{"formula": "KNaBeGeI6", "sg": "R3", "xc": "PET-MAD-S 1.6+D3(BJ) (machine-learned potential)", "elastic constant C44 [GPa]": 4.77, "Poisson's ratio (Hill average)": 0.376, "longitudinal speed of sound in a polycrystal [km/s]": 2.104, "transverse speed of sound in a polycrystal [km/s]": 0.938, "elastic Debye temperature [K]": 92.17}
{"formula": "Al4 Cd1 P4 S1", "sg": "R3m, rhombohedral", "xc": "r2SCAN meta-GGA", "energy of formation [eV per atom]": -0.76}
{"formula": "Hf1 Ni1 O6 Sr2", "sg": "P4/mmm, tetragonal", "case": "ordered P4/mmm structure with 67% unlike-atom pairs", "xc": "DFT-LDA", "remark": "doubtful: it includes the strain energy of another functional's geometry", "energy relative to the Fm-3m order [meV/atom]": 43.31}
{"formula": "Pb1 Se2 Sn1", "sg": "P4/mmm, tetragonal", "xc": "r2SCAN meta-GGA", "volume [Å³ per atom]": 28.4}
{"formula": "Al2 Ca2 S2 Se3", "sg": "P-3m1, trigonal", "xc": "rev-vdW-DF2", "hole mass (harmonic mean over directions) [m_e]": 0.632}
{"formula": "tetragonal CaTiO3", "sg": "I4/mcm", "case": "+2.4% uniaxial strain along [100], other dimensions held", "xc": "PET-OMAD-S (machine-learned potential)", "energy relative to the unstrained cell [meV/atom]": 5.439, "uniaxial stress, positive in tension [GPa]": 6.427}
{"formula": "scandium(III) sulfide", "sg": "Fddd, orthorhombic", "experiment": "band gap 2.8 eV", "xc": "PBE0", "calculated smallest direct gap [eV]": 2.715, "median energy of the optical transitions [eV]": 6.405}
{"formula": "aluminum sulfide", "sg": "I41md, tetragonal", "xc": "r2SCAN meta-GGA", "elastic Debye temperature [K]": 374.3}
{"formula": "Al1 As1 In1 P1", "sg": "R3m, rhombohedral", "xc": "PBEsol+D3(BJ)", "calculated band gap [eV]": 0.80}
{"formula": "LaCoNb2O7Br", "sg": "P4/mmm", "case": "-0.75% biaxial strain in the (001) plane", "xc": "r2SCAN meta-GGA", "strain normal to the (001) plane [%]": 0.656}
{"formula": "As1 Cu1 Pd1 Sb1 Sr1", "sg": "P4/nmm, tetragonal", "xc": "r2SCAN meta-GGA", "remark": "doubtful", "density of states within about 0.2 eV of the Fermi level [states/eV per atom]": 0.382}
{"formula": "C2 I4 O2 Pt2", "sg": "C2/c, monoclinic", "case": "at 2 GPa", "xc": "HSE06+D3(BJ)", "calculated band gap [eV]": 2.37}